r²SCAN+rVV10 predicts that tetragonal In2BaTe4 (I-4) has a formation energy per atom of -0.90 eV atom⁻¹.